First-principles data

A Pb-for-Mn substitution in Mn<sub>2</sub>O<sub>5</sub>Sr<sub>2</sub> in Pbam (1-in-8 replacement) was studied in r2SCAN (remark: not the ground state), where its lattice parameter a equals 5.544 Å, its unit-cell edge length b equals 10.83 Å, its unit cell dimension c equals 3.882 Å, its mean dopant-site bond length (CN = 5) equals 2.348 Å and its relative change in mean atomic volume equals 2.424 %. Within r2SCAN, Ca2Au9Sn in C2/m (remark: doubtful: the cell's symmetry or starting geometry may have kept it from a lower structure) is found to have a lattice parameter a of 9.717 Å, a unit-cell edge length b of 5.615 Å and a unit cell dimension c of 9.709 Å. Within r2SCAN, a Li-for-Pd substitution (4-fold site) in Ga<sub>2</sub>Pd<sub>7</sub>Sc in I4/mmm (7.14% Li-doped) is found to have a lattice parameter a of 4.041 Å, a unit cell dimension c of 19.71 Å, a mean dopant-site bond length (CN = 4) of 2.589 Å and a relative change in mean atomic volume of 0.254 %. Within PBEsol, Co<sub>2</sub>FeNi<sub>2</sub> in I4mm is found to have a lattice parameter a of 2.460 Å, a unit cell dimension c of 17.43 Å, a density of 9.166 g/cm³, a mean nearest-neighbour distance of 2.443 Å and a smallest interatomic separation of 2.421 Å. Within HSE06, a Te-for-O substitution in rutile GeO<sub>2</sub> (1-in-32 replacement) is found to have a lattice parameter a of 4.546 Å, a unit cell dimension c of 2.893 Å, a mean dopant-site bond length (CN = 3) of 2.426 Å and a relative change in mean atomic volume of 7.484 %. A Fe-for-Pd substitution in Pd<sub>3</sub>Se<sub>8</sub> in R-3 (1-in-9 replacement) was studied in r2SCAN, where its lattice parameter a equals 8.820 Å, its unit cell dimension c equals 10.36 Å, its mean dopant-site bond length (CN = 6) equals 2.411 Å and its relative change in mean atomic volume equals -2.543 %. Within r2SCAN, a Ru-for-Pt substitution in Al<sub>3</sub>Pt<sub>2</sub> in P-3m1 (1-in-18 replacement) is found to have a lattice parameter a of 4.205 Å, a unit cell dimension c of 5.198 Å, a mean dopant-site bond length (CN = 11) of 2.649 Å and a relative change in mean atomic volume of -0.145 %. Within r2SCAN, AsGa<sub>3</sub>In<sub>2</sub>Sb<sub>4</sub> in Imm2 is found to have a lattice parameter a of 4.387 Å, a unit-cell edge length b of 4.399 Å and a unit cell dimension c of 31.10 Å. Within r2SCAN, Ge<sub>3</sub>Si<sub>7</sub>Sn<sub>2</sub> in Cm is found to have a lattice parameter a of 13.33 Å, a unit-cell edge length b of 4.016 Å and a unit cell dimension c of 11.39 Å. A N-for-O substitution (next to 1 Bi) in Ba<sub>2</sub>BiKO<sub>5</sub> in Immm (1-in-20 replacement) was studied in HSE06, where its lattice parameter a equals 4.290 Å, its unit-cell edge length b equals 6.481 Å, its unit cell dimension c equals 12.19 Å, its mean shortest interatomic distance from the doping site equals 2.135 Å and its relative change in mean atomic volume equals 0.836 %. Hf<sub>3</sub>In<sub>3</sub>Rh<sub>2</sub> in P-62m was studied in r2SCAN, where its lattice parameter a equals 7.418 Å, its unit cell dimension c equals 3.277 Å, its density equals 11.55 g/cm³, its mean nearest-neighbour distance equals 2.818 Å and its average distance from Hf to its 12 nearest neighbors equals 3.030 Å. CoO<sub>4</sub>V in Cmcm was studied in r2SCAN, where its lattice parameter a equals 5.438 Å, its unit-cell edge length b equals 8.121 Å, its unit cell dimension c equals 5.751 Å, its density equals 4.548 g/cm³, its mean nearest-neighbour distance equals 1.738 Å and its smallest interatomic separation equals 1.648 Å. Within r2SCAN+D3(BJ), Ga<sub>3</sub>SSe<sub>2</sub> in P3m1 is found to have a lattice parameter a of 3.697 Å and a unit cell dimension c of 23.82 Å. Within r2SCAN, a Sb-for-As substitution (site 3 of 3) in As<sub>3</sub>Ga<sub>8</sub>P<sub>5</sub> in P1 (1-in-6 replacement) is found to have a lattice parameter a of 3.934 Å, a unit-cell edge length b of 8.776 Å, a unit cell dimension c of 10.41 Å, a mean dopant-site bond length (CN = 4) of 2.573 Å and a relative change in mean atomic volume of 1.548 %. Pd<sub>9</sub>YZr<sub>2</sub> in P4/mmm was studied in r2SCAN, where its lattice parameter a equals 4.029 Å and its unit cell dimension c equals 12.08 Å. An In-for-Ga substitution in Au<sub>2</sub>GaPdSc<sub>4</sub> in R-3m (1-in-4 replacement) was studied in r2SCAN, where its lattice parameter a equals 4.766 Å, its unit cell dimension c equals 23.28 Å, its mean dopant-site bond length (CN = 14) equals 3.126 Å and its relative change in mean atomic volume equals 1.059 %. Within r2SCAN, an I-for-Br substitution (site 1 of 3) in Br<sub>3</sub>CuK<sub>2</sub> in Pnma (1-in-24 replacement) is found to have a lattice parameter a of 12.68 Å, a unit-cell edge length b of 4.316 Å, a unit cell dimension c of 13.28 Å, a mean shortest interatomic distance from the doping site of 2.574 Å and a relative change in mean atomic volume of 1.078 %. anatase (O<sub>2</sub>Ti) was studied in r2SCAN, where its lattice parameter a equals 3.787 Å, its unit cell dimension c equals 9.589 Å, its density equals 3.858 g/cm³, its mean nearest-neighbour distance equals 1.937 Å and its average distance from Ti to its 6 nearest neighbors equals 1.954 Å. Experimentally, it has a = 3.785, c = 9.513 Å (anatase, powder, diffraction database) and a density of 3.87 g/cm³ (anatase, specific gravity). Within PBEsol, Cr substituting for Mn (next to 4 Fe, 4 Mn and 4 Ni) in Mn3Fe3PtNi in P4mm (1 in 12) (remark: doubtful) is found to have a lattice parameter a of 3.545 Å, a unit cell dimension c of 7.095 Å, a mean dopant-site bond length (CN = 12) of 2.475 Å and a relative change in mean atomic volume of 0.029 %. Within r2SCAN, CoMn<sub>3</sub> in P4/mmm (remark: doubtful) is found to have a lattice parameter a of 3.005 Å and a unit cell dimension c of 5.794 Å. Within r2SCAN, Cu<sub>2</sub>In<sub>2</sub>NiRhZr<sub>2</sub> in P-4m2 is found to have a lattice parameter a of 4.511 Å and a unit cell dimension c of 6.406 Å. Cu<sub>3</sub>Ge<sub>2</sub>La in P6<sub>3</sub>/mmc was studied in r2SCAN, where its lattice parameter a equals 4.110 Å and its unit cell dimension c equals 14.15 Å. Within r2SCAN, Ag<sub>9</sub>Cu in C2/m is found to have a lattice parameter a of 19.93 Å, a unit-cell edge length b of 2.911 Å, a unit cell dimension c of 5.837 Å, a density of 10.26 g/cm³, a mean nearest-neighbour distance of 2.812 Å and a β angle of the conventional unit cell of 98.45 deg. Within HSE06, Sr2B2S5 in P1 is found to have a lattice parameter a of 5.697 Å, a unit-cell edge length b of 6.065 Å and a unit cell dimension c of 8.066 Å.